Ga4TiO8 in C2/m; HSE06 hybrid DFT; κ_lat (a axis, 300 K, HSE06 BTE) 5.45 W/(m·K); κph,b (300 K, HSE06 BTE) 17.26 W/(m·K); BTE-predicted c-direction phonon thermal conductivity κph at 300 K in HSE06 7.73 W/(m·K); Λ at κ_cum/κL = 0.5 (HSE06 phonon BTE, 300 K) 35.5 nm; average isotopically pure lattice thermal conductivity at 300 K (BTE, HSE06) 10.26 W/(m·K); 4ph share of the total scattering rate of heat-carrying phonons at 300 K (HSE06 phonon BTE) 9.7 %
Sn4O7 in P42/m; a fit to the RPA's screening (on r²SCAN's bands); reciprocal screening length 1.33 Å⁻¹